crystal, symmetry, case, theory, remark, E_surf [J/m2]
TiMoN, I41md, "(110) surface, 5.9 Å film", r²SCAN+rVV10, doubtful: it includes the strain energy of another functional's geometry, 3.14
Ca2SiO4, C2/c, "(010) surface, 11.0 Å film", MACE-MPA-0 (machine-learned potential), -, 0.69
HfLaO₆Sb (112̄0), P312, 8.1 Å thick, DFT-PBEsol, -, 1.31
PdSn (101̄0), P6₃/mmc, 7.1 Å thick, N12, doubtful: it includes the strain energy of another functional's geometry, 0.85